{"compound": "near-interface C_Si centre for SiO2 on the polar faces of 4H-SiC, interface model 3", "system": "distance 3.2 Å into the 4H-SiC layer from interface 1, 4H-SiC Si-face (0001) / SiO2, site with 4 bonds to C", "method": "HSE06", "remark": "one site in one model; this method missed its lab check; includes rebonding", "vertical transition level for charge +1 to 0 above the VBM of 4H-SiC [eV]": 1.14, "ionic relaxation energy in charge state 0 after a vertical transition from charge state +1 [eV]": 1.14, "mass-weighted displacement ΔQ between charge states +1 and 0 [amu^½ Å]": 6.7}